Simulation summary

Calculations on In6AlAs4Sb3 (R3m) (-1% (0001) biaxial strain) with PET-OMat-S (machine-learned potential) yield an E(ε) − E(0) of 1.872 meV atom⁻¹ and an average in-plane stress (tensile positive) of -0.962 GPa.
Calculations on Ba2SrHfTi2O9 (Cmmm) ((001) plane strained biaxially by +2%, remaining dimensions unchanged) with MACE-MPA-0 (machine-learned potential) yield an E(ε) − E(0) of 12.17 meV atom⁻¹ and an average in-plane stress (tensile positive) of 6.857 GPa.
Calculations on Ge3Si3N8 (R-3m) (+2.4% uniaxial strain along [0001], other dimensions held) with PBEsol yield an E(ε) − E(0) of 9.788 meV atom⁻¹ and a uniaxial normal stress (compression negative) of 14.42 GPa.
Calculations on GaAlO3 (Cm) (-0.75% biaxial strain in the (100) plane) with PET-OMat-S+D3(BJ) (machine-learned potential) yield an E(ε) − E(0) of 0.997 meV atom⁻¹ and an average in-plane stress (tensile positive) of -2.130 GPa.
Calculations on Al6As5Sb (P3m1) (+1% biaxial strain in the (0001) plane, other dimensions held) with PET-MAD-S 1.6 (machine-learned potential) yield an E(ε) − E(0) of 2.265 meV atom⁻¹ and an average in-plane stress (tensile positive) of 1.504 GPa.
Calculations on ceria (CeO2) (Fm-3m) (+1% biaxial strain in the (111) plane) with PBE+D3 yield an E(ε) − E(0) of 1.682 meV atom⁻¹ and an average in-plane stress (tensile positive) of 1.939 GPa.
With Stillinger-Weber (force field), we obtain for Cd2SSe (P-4m2) (+1.5% (110) biaxial strain) an E(ε) − E(0) of 3.767 meV atom⁻¹ and an average in-plane stress (tensile positive) of 1.505 GPa.
With PBEsol, we obtain for SnWO5 (Pm) (+2.4% uniaxial deformation along [100]) an E(ε) − E(0) of 3.149 meV atom⁻¹ and a uniaxial normal stress (compression negative) of 3.166 GPa.
Calculations on In2Ga2As3P (P3m1) (+2% (10-10) biaxial strain) with PBE yield an E(ε) − E(0) of 7.180 meV atom⁻¹ and an average in-plane stress (tensile positive) of 2.191 GPa.
Calculations on PdNi2 (C2/c) (+0.8% (010) biaxial strain) with PET-OMat-S (machine-learned potential) yield an E(ε) − E(0) of 1.616 meV atom⁻¹ and an average in-plane stress (tensile positive) of 2.582 GPa.
Calculations on Au5Ag2 (R-3m) (+1.5% biaxial strain in the (0001) plane) with PET-OMAD-S (machine-learned potential) yield an E(ε) − E(0) of 3.594 meV atom⁻¹ and an average in-plane stress (tensile positive) of 2.193 GPa.
Calculations on MnTe (P63/mmc) (+3% biaxial strain in the (11-20) plane) with MACE-MPA-0 (machine-learned potential) yield an E(ε) − E(0) of 6.765 meV atom⁻¹ and an average in-plane stress (tensile positive) of 1.528 GPa.
With PET-OMAD-S (machine-learned potential), we obtain for PbTa2O6 (Pnma) (+1.6% uniaxial strain along [001], other dimensions held) an E(ε) − E(0) of 2.185 meV atom⁻¹ and a uniaxial normal stress (compression negative) of 3.222 GPa.
With LDA, we obtain for InGa4AlSb6 (Cm) (-1.5% biaxial strain in the (001) plane) an E(ε) − E(0) of 4.093 meV atom⁻¹ and an average in-plane stress (tensile positive) of -1.547 GPa.
Calculations on Cd2AsCl (P3m1) (+2% biaxial strain in the (0001) plane, other dimensions held) with PBE yield an E(ε) − E(0) of 6.492 meV atom⁻¹ and an average in-plane stress (tensile positive) of 1.551 GPa.
With PET-MAD-S 1.6 (machine-learned potential), we obtain for a two-dimensional crystal of ZrSn3S8 (-1.2% in-plane biaxial strain) an E(ε) − E(0) of 3.315 meV atom⁻¹ and a mean in-plane stress (σxx + σyy)/2 (negative in compression) of -1.152 N/m.
Calculations on In2PAs (Pmn21) (-0.5% uniaxial deformation along [100]) with GFN1-xTB (tight binding) yield an E(ε) − E(0) of 0.134 meV atom⁻¹ and a uniaxial normal stress (compression negative) of -0.268 GPa.
Calculations on ScGaN2 (P4/mmm) (+0.5% biaxial strain in the (100) plane) with PBEsol yield an E(ε) − E(0) of 0.605 meV atom⁻¹ and an average in-plane stress (tensile positive) of 2.315 GPa.
Calculations on NbTaAl6 (C2/m) (+2% (001) biaxial strain) with PET-OMat-S (machine-learned potential) yield an E(ε) − E(0) of 9.840 meV atom⁻¹ and an average in-plane stress (tensile positive) of 4.746 GPa.
With PW91, we obtain for Ga3AlP4 (Pmm2) (shear strain of +2.25% between the [100] and [010] directions) an E(ε) − E(0) of 1.150 meV atom⁻¹ and a shear stress of 0.774 GPa.
Calculations on wurtzite GaN (P63mc) (+1.8% shear strain between [0001] and [11-20]) with PET-OMAD-S (machine-learned potential) yield an E(ε) − E(0) of 1.029 meV atom⁻¹ and a shear stress of 1.588 GPa.
With PET-MAD-S 1.6 (machine-learned potential), we obtain for Ga2AlPAs2 (I-4m2) (+2% (001) biaxial strain) an E(ε) − E(0) of 5.915 meV atom⁻¹ and an average in-plane stress (tensile positive) of 2.123 GPa.
Calculations on SnGeSi2O8 (P1) (+0.5% (001) biaxial strain) with PET-MAD-S 1.6 (machine-learned potential) yield an E(ε) − E(0) of 0.081 meV atom⁻¹ and an average in-plane stress (tensile positive) of 0.172 GPa.
Calculations on Cs2TlBiBr6 (Fm-3m) (+1.5% (001) biaxial strain) with PBE yield an E(ε) − E(0) of 1.886 meV atom⁻¹ and an average in-plane stress (tensile positive) of 0.466 GPa.